Li₂Ni₃AsO₈ in R-3
functional: r2SCAN+U
μ0M: 0.26 T

C₃H₇N₄Cl in C2/c
functional: r2SCAN+rVV10
ΔHf: -0.10 eV per atom

TmNi₂Si₂ in I4/mmm
functional: r2SCAN meta-GGA
imaginary part of the interband dielectric function at 0.5 eV: 51
imaginary part of the interband dielectric function at 0.75 eV: 44
imaginary part of the interband dielectric function at 1 eV: 26
imaginary part of the interband dielectric function at 1.25 eV: 16
imaginary part of the interband dielectric function at 1.5 eV: 13
imaginary part of the interband dielectric function at 2 eV: 9.6

TaFeOsAl in F-43m
functional: r2SCAN meta-GGA
Bader volume averaged over Ta sites: 12.4 Å^3
Bader volume averaged over Fe sites: 13.6 Å^3
Bader volume averaged over Os sites: 24.3 Å^3
Bader volume averaged over Al sites: 5.1 Å^3